Computed values

Formula & Symmetry & System & Theory & Remark & 600 K Seebeck coefficient when doped to 1e+18 carriers per cubic centimeter [μV/K] & 600 K Seebeck coefficient when doped to 1e+19 carriers per cubic centimeter [μV/K] & 600 K Seebeck coefficient when doped to 1e+20 carriers per cubic centimeter [μV/K] & 600 K Seebeck coefficient when doped to 1e+21 carriers per cubic centimeter [μV/K] \\
\hline
Rb$_2$SiS$_3$ & C2/m & CB electrons & HSE06 + spin-orbit coupling & - & -594 & -397 & -207 & -59 \\
ErAs & Fm-3m & holes & r²SCAN + spin-orbit coupling & The undoped crystal's own electrons and holes change the coefficient by 10 μV/K or more up to 10²⁰ per cm³ at 300 K, up to 10²¹ at 600 K and up to 10²¹ at 900 K, and the second set's often at heavier doping and lower temperature too. Those values, of which some even have their sign reversed, hang on the overlap, and on giving electrons and holes the same relaxation time. r2SCAN can close a real gap. In the DFT code and without spin-orbit coupling, HSE06 gives these bands no gap & -14 & -14 & -12 & 19 \\